thermal AB-cycle ALD of HfN (A = HfF4, B = NH3) on Hf/N-terminated HfN(100), doses: 10 Pa for 2 s then 100 Pa for 10 s, with 5 s purges by a mean-field microkinetic model on r²SCAN+rVV10//rev-vdW-DF2 (worse than guessing on published processes) (remark: this model missed its lab check; the model lacks some of a nitride's states, so a lack of growth may be false; saturation is unsure, as dense layers rebuild the surface; no growth of HfN; that may be false, as this functional puts deposition too far uphill) -> net Hf growth per cycle (100 °C) 0.00 atoms/nm², net N growth per cycle (100 °C) 0.00 atoms/nm², net Hf growth per cycle (200 °C) 0.00 atoms/nm², net N growth per cycle (200 °C) 0.00 atoms/nm², net Hf growth per cycle (300 °C) 0.00 atoms/nm², net N growth per cycle (300 °C) 0.00 atoms/nm²